[HISS] alpha-quartz silica, v_O-C_Si complex, net spin 0 μB at charge -2 and 1 μB at charge -3, in a metastable form at charge -2 (remark: it has rearranged away from the named sites; an unsure charge correction; one vibration describes it poorly; from an extrapolated curve; such values missed their lab check): Huang Rhys factor (charge -3, from the geometry of charge -2) = 210
[ωB97M-V/SMD//B3LYP-D4 with no outer waters] aqueous [Cr(C6H4O2)2(H2O)2]⁻, octahedral, quartet, ligand bound by 4 phenolic O; ligand, in any protonation state: catecholate: intrinsic atomic orbital charge on Cr = 1.47 e, mean intrinsic atomic orbital charge per catecholate ligand = -1.37 e, mean intrinsic atomic orbital charge per water ligand = 0.14 e, intrinsic atomic orbital charge on the most positive H = 0.436 e, spin population on Cr = 2.89
[LAK on r2SCAN geometries] amorphous In-Ga-O with In:Ga = 1:2, Ga atom (bonded to 4 O; 2.64 Å from the defect) at interstitial H (charge -1; as H on metal; nearest metals In at 1.8 Å, In at 1.9 Å, Ga at 2.6 Å, Ga at 3.0 Å and Ga at 3.1 Å) (remark: such values missed their lab check; a learned potential made the glass; usually not the lowest form at this charge; includes a lasting rearrangement of the glass): quadrupole coupling C_Q of ⁷¹Ga = 19.1 MHz
[HSE06 ΔSCF on r2SCAN+rVV10 geometries] hydroxylated α-Al2O3(0001) termination with 15.3 μ-OH/nm², C atom (in C4H10Ga; bonded to 3 H and C; one of 2 alike) of the adsorbed product of the step O-H* + GaEt3 → O-GaEt2* + C2H6, coverage 0.73 per nm² (remark: not checked against measurements; the product may have lower forms): core-level C 1s binding-energy shift (relative to C bonded to 3 H and C in gaseous GaEt3) = -1.22 eV
[r2SCAN meta-GGA] amorphous In-Ga-Zn-O (In:Ga:Zn = 1:2:1), Ga atom (bonded to 4 O; 3.19 Å from the defect) at an O vacancy holding one H (charge +1; as H on metal; the missing O was bonded to 1 In, 1 Ga and 1 Zn; nearest metals Ga at 1.8 Å, Zn at 2.3 Å, In at 2.6 Å, Ga at 3.2 Å and Zn at 3.3 Å) (remark: such values missed their lab check; a learned potential made the glass): quadrupole coupling C_Q of ⁷¹Ga = -9.2 MHz, field-gradient asymmetry η = 0.50
[HSE06 on r2SCAN geometries] vanadium-doped SiGe (F-43m) with a dopant concentration of 7.3×10²⁰ atoms/cm³ (3.12% of the germanium replaced), ordered alloy, periodic array of neutral dopants, at the undoped r2SCAN lattice, no spin-orbit coupling (remark: not checked against measurements): Fermi level below the valence band edge (undoped host with as many holes in rigid bands) = 0.291 eV, density of states at the Fermi level (undoped host with as many holes in rigid bands) = 4e+21 per eV per cm³
[PBEsol on r2SCAN geometries] titanium trialuminide (space group I4/mmm), Y_Ti defect (remark: not checked against measurements): solution energy (against bulk Y and bulk Ti) = 0.98 eV
[optB86b-vdW on r2SCAN geometries] vanadium aluminum carbide (space group P63/mmc), vacancy-mediated Au diffusion, on Al's site, paired with a vacancy of Al (remark: not checked against measurements; activation energies built on it missed their lab check): migration barrier (within the (001) plane) = 0.70 eV, top of the highest hop in which the guest moves (above the lowest guest-vacancy pair) = 0.69 eV
[r2SCAN meta-GGA] silicon carbide (space group F-43m), Si-site In impurity at the Lomer edge dislocation with C core, Burgers vector 1/2⟨110⟩, line along ⟨110⟩, glide plane (001), core structure: 5/7 ring, one defect per 12.3 Å of line (remark: not checked against measurements; the crystal between the cell's cores is strongly sheared): transition level above the bulk valence band (0/-1, in the bulk) = 0.29 eV
[HSE06 ΔSCF on r2SCAN+rVV10 geometries] bare Si0.5Ge0.5(100), with buckled dimers (p(2×2)), surface Si atom (bonded to 2 Si and Ge, and to O of the adsorbate; 0.7 Å below the adsorbate-free surface's top heavy atom) beside intact adsorbed H2O, coverage 0.82 per nm² (remark: one random arrangement of the alloy): core-level Si 2p3/2 binding energy (from the vacuum level of the adsorbate-free surface, calibrated to one measured line) = 105.13 eV, core-level Si 2p3/2 binding-energy shift (relative to the substrate's own line) = 0.91 eV
[HISS] h-boron nitride, v_N defect, net spin 1 μB at charge 0 and 0 μB at charge -1 (remark: such barriers missed their lab check, and real ones can be far lower): classical capture barrier from the configuration-coordinate curves (electron capture at charge 0) = 0.22 eV, Marcus capture barrier (electron capture at charge 0) = 0.07 eV
[r2SCAN meta-GGA] amorphous In-Zn oxide (In:Zn = 1:2), 24 In atoms, defect-free, quenched sample 6 (remark: not checked against measurements; a learned potential made the glass): standard deviation over atoms of the initial-state In 1s shift = 0.17 eV, lowest initial-state In 1s binding-energy shift (relative to their mean) = -0.32 eV, highest initial-state In 1s binding-energy shift (relative to their mean) = 0.49 eV